DFT results

## SnGeO₄(010) surface in Cmmm, no. 65, 16.4 Å film
rigid-ion Morse (force field) results
surface energy γ: 1.91 J/m^2

## NiRu(101) surface in P4/mmm, no. 123, 4.2 Å film
GGA-PBE results
surface energy γ: 1.92 J/m^2